Calculated properties

Crystal  Space group  Method  Basal-plane ρλ [10⁻¹⁶ Ω m²]  ρ0λ along c [10⁻¹⁶ Ω m²]
rhombohedral CaYS2  #166  r2SCAN  14.91  23.65